PBEsol ΔSCF on r²SCAN+rVV10 geometries gives a surface Ir atom (bonded to 9 Ir, and to P of the adsorbate; 0.1 Å above the adsorbate-free surface's top heavy atom; one of 3 alike) beside reacted PCl3 (split into ClP (on Ir) and 2 × Cl (on Ir)) on clean Ir(111) (surface coverage 0.98 nm⁻²) (remark: its lab check passed, but had no case like this; other products may be lower) a core-level Ir 4f7/2 binding energy (from the Fermi level, calibrated to one measured line) of 60.53 eV and a core-level Ir 4f7/2 binding-energy shift (relative to the substrate's own line) of -0.28 eV.